First-principles data

Compound  Case  Theory  Remark  Si 2p core-level shift (CLS) referenced to the same atom in the defect-free cell [eV]  Initial-state contribution to the Si 2p core-level shift relative to the same atom without the defect [eV]  Final-state term of ΔE_B(Si 2p) relative to the same atom in the defect-free model [eV]
nitrided SiO2 on Si(110)  Si atom (bonded to 3 Si at 2.35 to 2.37 Å; 0.0 Å from the defect's centre; 0.6 Å into the Si from the interface) at a Si dangling bond (backed by three Si, a centre of the Pb family) (charge -1; 0.6 Å into the Si from the interface) in a stack  PBEsol ΔSCF on HSE06 geometries  atoms' shifts narrowly missed their lab check; one small model of the interface; the frozen core made Si's shifts 12% too large in test molecules  -1.31  -1.03  -0.28